Crystal  Case  Functional  Remark  Isotropic ¹³⁹La hyperfine coupling a [MHz]  Axial ¹³⁹La hyperfine coupling b (A∥ = a + 2b) [MHz]
A-type lanthanum oxide  Co atom occupying a La lattice site, charge 0, spin 2, about Cs symmetry, nucleus: La with 7 O at 2.33 to 2.76 Å, 3.34 Å from the atom with the most spin, mean of 2 alike  DFT-HSE06  hardly checked against measurements for such a metal; the isotropic part lacks core polarization  6.39  0.94